{"formula": "monoclinic La₄Pd₄Zn₃Sn", "sg": "No. 6", "xc": "rev-vdW-DF2", "remark": "doubtful: it includes the strain energy of another functional's geometry", "alloy formation enthalpy from the Pnma parent compounds LaPdZn and LaPdSn [meV atom⁻¹]": 11.01}